Computed values

Task: estimate the hybrid DFT (HSE06) result for Cs2CAs2 in C2/m (remark: doubtful).
Answer: electron effective mass 1.16 m_e

Q: What does DFT (LDA) give for Ba3Sr3Sn2O2 in R-3m (2:2 superlattice)?
A: The V/N is 27.9 Å^3/atom.

Task: estimate the hybrid DFT (HSE06) result for SrPt3B in P4mm.
Answer: calculated Eg 0.00 eV

Q: What does PET-MAD-S 1.6 (machine-learned potential) give for TaNbWAl in P4mm (1:1 superlattice)?
A: The G_VRH is 75.29 GPa, the VRH-averaged elastic modulus E is 196.4 GPa, the ω_max(Γ) of the simulation cell is 291.3 cm⁻¹, the Poisson's ratio (Hill) is 0.304, the longitudinal acoustic velocity (polycrystalline average) is 4.719 km s⁻¹ and the transverse sound velocity vt of the polycrystalline aggregate is 2.504 km s⁻¹.